Simulation summary

Q: What does optB86b-vdW give for alpha-F4PbSn?
A: The computed bandgap energy is 3.42 eV.
As measured, F4PbSn (fluorite, Fm-3m) has a band gap of 3.5 eV (quenched to room temperature).

Task: estimate the PBE result for Ca2CoFeO6 (space group P2_1/c).
Answer: net spin moment 0.45 μB per atom

Task: estimate the DD-r²SCANH with spin-orbit coupling result for Na2O4W (space group Fd-3m).
Answer: computed bandgap energy 8.87 eV

Task: estimate the r2SCAN result for NiPbY (space group Pnma).
Answer: net spin moment 0.00 μB per atom

Q: What does HSE06 give for Ba2HfO6Pb (space group R-3)?
A: The computed lowest direct bandgap is 4.09 eV, the calculated density is 8.39 g/cm^3 and the formation energy with respect to competing phases is -1 meV/atom.

Task: estimate the HSE06+D3 result for MgMn2P2 (space group P-3m1).
Answer: largest site-resolved magnetic moment 4.05 μB and μ0M 0.00 T

Q: What does PBE give for Cl4CrNbS2 (space group Fdd2)?
A: The net spin moment is 0.00 μB per atom.

Task: estimate the PBE result for CsMnNa2S4 (space group I-42m).
Answer: calculated density 2.64 g/cm^3 and atomization energy per atom 3.24 eV per atom